ωB97M-V//ωB97X-D3(BJ) run on gaseous Zr(NH2)(NMe2), name: amido(dimethylamido)zirconium (remark: not checked against measurements) finished: anion vertical detachment energy = 0.55 eV
PBEsol on r2SCAN+rVV10 geometries run on freestanding HfO₂ membrane with (101) faces and 3 cation layers, derived from the tetragonal P42/nmc polymorph, indexing cell 3.6 Å × 3.6 Å × 5.2 Å, H₂O uptake of 4 per 45 Å² per side (remark: not checked against measurements) finished: energy of the crystal that it was cut from relative to the bulk monoclinic (P21/c) phase = 134.8 meV per cation
r2SCAN run on Zr (P63/mmc), Pb on Zr's site at the I2 stacking fault on (0001) (remark: this method missed its lab check) finished: change in the fault energy per 1% of sites (estimated for a dilute random solution) = -23.6 mJ/m²
rev-vdW-DF2//r2SCAN+rVV10 run on hydroxylated monoclinic ZrO₂ (1̄11) surface with a bridging OH density of 4.5 nm⁻², reaction Mo(MeCp)(CO)2(NO) → Mo(MeCp)(CO)(NO)* + CO (Mo(MeCp)(CO)2(NO) = dicarbonyl(methylcyclopentadienyl)(nitrosyl)molybdenum), 1.33 nm² surface unit cell (remark: not checked against measurements) finished: reaction energy (from the separated reactants to the adsorbed products) = -0.08 eV, reaction energy (from the separated reactants to the separated products) = 0.10 eV, desorption energy of the gaseous product = 0.18 eV